Simulation summary

At the r2SCAN (VASP) level, Mg on Al's site at the I1 stacking fault on (0001) in hexagonal AlN (space group P6₃mc) (charge -1) (remark: not checked against measurements; uncertain by about 0.01 eV from the potential step across the fault) shows a segregation energy (on the site nearest the fault plane, negative if bound, from the side of the polar fault on which the guest's energy is lower) of 0.196 eV and a segregation energy (on the lowest site near the fault, negative if bound, from the side of the polar fault on which the guest's energy is lower) of -0.005 eV.

At the DD-RSH-CAM level, erbium incorporated on the yttrium sublattice (Er_Y) in cubic Y₂O₃ (on the 24d site with 6 O neighbours at a mean 2.28 Å) (remark: this charge state isn't settled) shows a distance from the Er atom to its nearest neighbour, O (charge -2) of 2.23 Å and a displacement of the Er atom from the lattice site (charge -2) of 0.25 Å.

According to rev-vdW-DF2, individual Re atom on a free-standing 1H-TaS₂ membrane with a single-atom Ta vacancy (remark: the same calculation in r2SCAN+rVV10 missed its lab check; the top is a crossing of two electronic states) has an energy relative to bulk Re (at the transition state for passing through) of 1.37 eV and an energy relative to an adatom on the pristine sheet (at the transition state for passing through) of -0.48 eV.

At the binary-encounter-Bethe (BEB) theory on Hartree-Fock orbitals with an ωB97M-V threshold level, gaseous Rh(NO) (name: nitrosylrhodium) (remark: not checked against measurements; its ionization threshold is unsure; Hartree-Fock's electronic state may differ from DFT's) shows a peak total electron-impact ionization cross section of 9.33 Å² and an electron energy at the peak of the ionization cross section of 82 eV.